Computed values

LuBi2ScO6 (space group R3); r2SCAN+D4; formation energy: -2.59 eV per atom
tetragonal Na-Mg-Pd-Pt compound NaMg₂Pd₂Pt (space group P4/mmm); r2SCAN; formation energy: -0.57 eV per atom